Simulation summary

crystal	symmetry	case	theory	remark	surface energy [J/m2]
PdSe	P42/mmc	(201) surface	r²SCAN	perhaps lowered by a distortion	0.57